Calculations on substitutional Cl at the O site in amorphous InGaZnO4 quenched at 3 K/ps (fourfold-coordinated O site, originally 1.88 Å from Ga, 2.02 and 2.10 Å from two Zn, 2.29 Å from In) with DD-PBE0 (remark: a learned potential made the glass; not checked against measurements; one site in one model; includes a lasting rearrangement of the glass) yield a Fermi level, counted upwards from the conduction band minimum, at which the ion takes two electrons and parts into a neutral O vacancy and a distant ion (charge +1) of 0.24 eV.